{"compound": "Sn₃PtS₈", "space_group": "R3̄m, no. 166", "method": "DFT (PBEsol)", "volume [Å³/atom]": 22.5}